DFT results

Q: What does rVV10 give for a (001)-oriented surface of titanium chromium silicide (TiCr2Si6) in No. 21 (film thickness 19.0 Å) (remark: doubtful: it includes the strain energy of another functional's geometry)?
A: The surface energy is 2.1 J/m2.